Calculated properties

At the DD-r²SCANH with spin-orbit coupling level, Ag3CuBr4 (P-43m) shows an offset of the lowest direct gap above the band gap computed with DD-r²SCANH of 0.00 eV.